compound	space group	method	mean distance from Ga to its 2 nearest neighbours [Å]	mean distance from Al to its 2 nearest neighbours [Å]
Al1 Ga1 In2 S2 Te2	C2, no. 5	PBE	2.348	2.588